| Crystal | Symmetry | Functional | Computed VBM–CBM gap [eV] |
|---|---|---|---|
| triclinic Sc2NiLi6O7 | No. 2 | evGW0 | 4.10 |
| trigonal LuSi3O | No. 164 | HSE06 | 1.08 |